Calculated properties

| crystal | symmetry | system | method | lowest optical phonon at the zone centre (negative if imaginary) [cm⁻¹] |
|---|---|---|---|---|
| GaIn4AsP4 | R3m, #160 | - | PET-OMat-S (machine-learned potential) | 37.49 |
| Rh4NiPtAl6 | C2/m, #12 | - | MACE-MPA-0 (machine-learned potential) | 82.78 |
| UFe2Si2 | I4/mmm, #139 | (001) biaxial strain, ε∥ = +2.25%, ε⊥ = 0 | SevenNet-l3i5 (machine-learned potential) | 89.82 |
| Ca4TiSiO8 | Cmmm | - | SevenNet-0 (machine-learned potential) | -72.50 |
| Zr2FeN | P63/mmc | - | PBEsol | 53.75 |
| GeSeTe | - | 2D sheet, +0.5% in-plane biaxial strain | SevenNet-0 (machine-learned potential) | 63.19 |
| CsRbBr2F4 | R-3m, #166 | - | PET-MAD-S 1.6 (machine-learned potential) | 46.93 |
| ScNi2TaO6 | R3 | - | PBEsol | 150.8 |
| purple plague (AuAl2) | Fm-3m, #225 | - | PBEsol | 229.1 |
| CaZnCdWO6 | R3 | - | MACE-MPA-0 (machine-learned potential) | 74.82 |
| KHgSe | C2/m | - | MACE-MPA-0 (machine-learned potential) | 35.01 |
| Cd3MnS3Se | Amm2, #38 | - | MACE-MPA-0+D3(BJ) (machine-learned potential) | 28.08 |